Calculated properties

non-crystalline InGaZnO4 formed by cooling at 270 kelvin per picosecond, O atom (bonded to 3 In and 1 Zn at 2.07 to 2.24 Å), quenched sample no. 1, free of defects by HSE06 on r2SCAN geometries (remark: such values missed their lab check; a learned potential made the glass) => NQCC C_Q for ¹⁷O 3.85 MHz